First-principles data

- Si(111) with one Si-H bond per outermost atom, of which 0.9 per nm² are converted to Si-F, recoil ejection of F from the surface, kick along the outward normal to the F atom, which has 1 F-Si bond to the surface and is outermost, 1.15 nm² cell at 0 K, one trajectory after a recoil of 6.639 eV: r²SCAN molecular dynamics potential energy change at 6.88 fs 1.62 eV, potential energy change at 15.17 fs 3.27 eV, potential energy change at 24.17 fs 4.31 eV, potential energy change at 36.17 fs 5.06 eV, potential energy change at 51.17 fs 5.44 eV
- interstitial O2 molecule in Ga2O3 (amorphous), at a site beside a void where it rests at charge 0 as a triplet O2 molecule, with O bonded to no metal, and O bonded to no metal: DD-PBE0 (remark: a learned potential made the glass; not checked against measurements, and a related check on crystals missed; one site in one model) (0/−2) thermodynamic transition level below the conduction band edge 1.56 eV, (0/−1) thermodynamic transition level below the conduction band edge 1.56 eV, (−1/−2) thermodynamic transition level below the conduction band edge 1.57 eV
- ZnSe, substitutional Sn impurity at the Se site (Sn(Se)): DFT (r2SCAN) Q_Bader(Sn), q = +4 0.93 e, Q_Bader(Sn), q = -2 -0.31 e
- reaction Rh(Me-amd)(CO)2* → Rh(CH3NC(CH3)NCH2)(CO)2* + H* on Rh(111), Me-amd: N,N'-dimethylacetamidinate: harmonic transition-state theory on rev-vdW-DF2 (remark: this method missed its lab check on barriers) log10 of the forward rate constant in s⁻¹ at 200 °C 8.0, log10 of the forward rate constant in s⁻¹ at 300 °C 9.0, log10 of the forward rate constant in s⁻¹ at 400 °C 9.8, log10 of the reaction probability per gas-surface collision at 300 °C 0.0
- zinc- and zirconium-codoped wurtzite GaN, with 8.33% and 8.33% of cation sites occupied, respectively, (0001) film at -2% biaxial strain, one quasi-random Ga40Zn4Zr4N48 cell, single domain: r²SCAN+rVV10 (remark: this method missed its lab check) effective thin-film piezoelectric coefficient d33,f (substrate-clamped, along the surface normal) 2.28 pm/V
- wz-Ga0.75Sc0.25N with a cation-site In concentration of 12.5%, stress-free, one quasi-random Ga30Sc12In6N48 cell: DFT (r2SCAN) (remark: not checked against measurements) lattice parameter a 3.316 Å, lattice parameter c 5.276 Å
- N_O defect in melt-quenched amorphous InGaZnO4 (quench rate: 3 K/ps), at an O site originally bonded to In at 2.06 Å, In at 2.09 Å, In at 2.10 Å: DD-PBE0 (remark: a learned potential made the glass; not checked against measurements, and a related check on crystals missed; a single hole may be bound too weakly; one site in one model) effective correlation energy U_eff 0.86 eV
- isolated slab with 5 metal-atom layers built from bulk P21/c HfO2 in the (-111) orientation, with 5 H2O taken up on each face per 44 Å² cell: PBEsol on r²SCAN+rVV10 geometries (remark: not checked against measurements; some molecules are loosely bound and turn easily; sensitive to the arrangement of H) absolute difference in E_vac between the top and bottom surfaces 0.00 eV
- clean Si(001)-2×1, with its top layer of P, neutral Sn atom on Si's site, 2.36 nm² cell: rev-vdW-DF2//r²SCAN+rVV10 (remark: r2SCAN+rVV10 missed its lab check) segregation energy from the ninth atomic layer to the second atomic layer (negative if favourable) -0.56 eV, segregation energy from the ninth atomic layer to the third atomic layer (between the dimer rows) (negative if favourable) -0.46 eV, segregation energy from the ninth atomic layer to the fourth atomic layer (between the dimer rows) (negative if favourable) -0.32 eV, segregation energy from the ninth atomic layer to the fourth atomic layer (under a dimer row) (negative if favourable) 0.25 eV, segregation energy from the ninth atomic layer to the sixth atomic layer (negative if favourable) -0.02 eV
- amorphous Si3N4 surface with 4.3 NH2 nm⁻² and 4.3 NH nm⁻², reaction C4H7O2* + H* → nPrCOOH at a full inhibitor layer of butanoic acid (bound by nPrCOOH + NH2* → C4H7O2* + NH3; 4.3 per nm²), 1.16 nm² cell: transition-state theory on rev-vdW-DF2//r²SCAN+rVV10 (remark: r2SCAN+rVV10 missed its lab check on layers' densities and losses; a higher saddle may lie on the way; its edge-sharing tetrahedra may be unusually reactive; one patch of a glass that a learned potential made; the loss may only thin the layer; the slab has a lower form; with estimated vibrations) lg(r_net / s⁻¹) per site, competing pathways excluded, T = 150 °C -29.6, lg(r_net / s⁻¹) per site, competing pathways excluded, T = 250 °C -20.6, lg(r_net / s⁻¹) per site, competing pathways excluded, T = 350 °C -14.4, lg(r_net / s⁻¹) per site, competing pathways excluded, T = 450 °C -10.0
- gas-phase dissociation AlMe2(nPr) → AlMe(nPr) + CH3: PBE0-D3(BJ)//ωB97X-D3(BJ) (remark: not checked against measurements) bond strength (BDE, 0 K) 3.39 eV
- amorphous Al2O3 with 7.2 OH per nm², F atom (bonded to Xe, and to Al of the surface) of intact adsorbed XeF2, coverage 0.90 per nm²: r²SCAN ΔSCF on r²SCAN+rVV10 geometries (remark: its lab check passed, but had no case like this; one small patch, and a learned potential made the glass; the surface is metastable, as it has a lower form; at best metastable, as a reacted form is lower; less sure, as electrons probably drifted into a level that the hole pulls down) binding energy Eb of the fluorine 1s level with respect to the vacuum level of the surface without adsorbates (calibrated to one measured line) 691.05 eV
- AlNi (space group Pm-3m, cubic), Zn diffusion by exchange with a vacancy, on Ni's site, paired with a vacancy of Ni: RPBE on r²SCAN geometries (remark: not checked against measurements) impurity–vacancy binding energy (positive if attractive) 0.06 eV
- gaseous Ag(Me-amd), name: (N,N'-dimethylacetamidinato)silver: ωB97M-V without VV10//ωB97X-D3(BJ) magnitude of the dipole moment 1.63 D
- the gas-phase dissociative electron attachment e⁻ + MnH(CO) → Mn(CO)⁻ + H: B2GP-PLYP-D3(BJ)//ωB97X-D3(BJ) (remark: not checked against measurements; spin-contaminated) thermochemical onset at 0 K 1.87 eV
- CoSi2 (space group Fm-3m, cubic), freestanding [100]-oriented nanowire, 1.04 nm in diameter,, 36 atoms per repeat, as Co12Si24, 300 K, current along the wire: DFT (r2SCAN) (remark: not checked against measurements; magnetic here, unlike the bulk, perhaps spuriously) ballistic quantum conductance at ΔEF = -0.2 eV 2.83 G₀, ballistic quantum conductance at ΔEF = -0.1 eV 3.62 G₀, ballistic quantum conductance at ΔEF = +0.1 eV 2.25 G₀, ballistic quantum conductance at ΔEF = +0.2 eV 2.56 G₀
- isolated slab with 5 metal-atom layers built from bulk P21/c Hf0.5Zr0.5O2 in the (-111) orientation, Hf and Zr in alternate planes, at +3% biaxial strain, bare: r²SCAN+rVV10 (remark: not checked against measurements) average cation Bader charge in cation layer 1 from the surface (averaged over both surfaces) 2.64 e, average cation Bader charge in cation layer 2 from the surface (averaged over both surfaces) 2.67 e, average cation Bader charge in cation layer 3 from the surface (averaged over both surfaces) 2.67 e
- the aqueous cleavage of the Si-C bond of Si(OH)F2-CH3 (a cluster model of a low-k organosilicate) by water, 3 further explicit waters, in pure water, associative path: B3LYP-D4/C-PCM (remark: this method missed its lab check) G(top) − G(bottom) at 25 °C for the two points that set the ωB97M-V barrier 173.2 kJ/mol
- gaseous NiClBr, name: bromochloronickel: binary-encounter-Bethe (BEB) theory on Hartree-Fock orbitals with an ωB97M-V threshold (remark: not checked against measurements; Hartree-Fock's electronic state may differ from DFT's) total electron-impact ionization cross section at 12 eV 0.300 Å², total electron-impact ionization cross section at 15 eV 1.75 Å², total electron-impact ionization cross section at 20 eV 4.17 Å², total electron-impact ionization cross section at 30 eV 7.13 Å², total electron-impact ionization cross section at 50 eV 9.41 Å², total electron-impact ionization cross section at 70 eV 9.78 Å²
- Al(C2H5)2I adspecies on the Al termination of Al3Ti(110): rev-vdW-DF2 (remark: this method missed its lab check on binding energies; some starts fell apart, so it may be short-lived) adsorption free energy in the harmonic approximation at 200 °C and 10 Pa 0.01 eV, adsorption free energy in the harmonic approximation at 300 °C and 10 Pa 0.29 eV, adsorption free energy in the harmonic approximation at 400 °C and 10 Pa 0.57 eV
- hydroxylated ZrO2(-111) in the monoclinic phase, with 4.5 bridging OH/nm², reaction O-H* + HfCp2Me2 → O-Hf(C5H5)2Me* + CH4 (HfCp2Me2 = bis(cyclopentadienyl)dimethylhafnium), 1.33 nm² cell: ωB97M-V//r²SCAN+rVV10 (remark: r2SCAN+rVV10 missed its lab check on barriers; includes a rearrangement of the surface) activation energy from the adsorbed state 0.55 eV
- MoOF2/Mo(110): detailed balance with unit sticking on RPBE//rev-vdW-DF2 (remark: the same calculation in rev-vdW-DF2 missed its lab check on binding energies; some starts fell apart, so it may be short-lived) log10 of the desorption rate constant in s⁻¹ at 200 °C -13.8, log10 of the desorption rate constant in s⁻¹ at 300 °C -8.3, log10 of the desorption rate constant in s⁻¹ at 400 °C -4.4
- HCOO adsorbed on the (0001) face of ruthenium with an existing adlayer of 1.3 EtCp/nm², 1.59 nm² cell: rev-vdW-DF2 (remark: this method missed its lab check on clean surfaces) formation energy w.r.t. H2O(g) + CH4(g) + H2(g) 0.59 eV
- Sc in place of Al paired with a vacancy of N at the 180° domain wall on (21-30) in wurtzite AlN, an IDB* with a kink every 2½ cells, whose step moves those kinks, charge +1, defect at (0.333, 0.667, 0) and (-0.333, 0.333, 0) of the non-polar parent's cell, one defect per 82 Å² of wall: r²SCAN+rVV10 (remark: not checked against measurements) domain-wall propagation barrier in the absence of the defect, at equal wall area 1.025 eV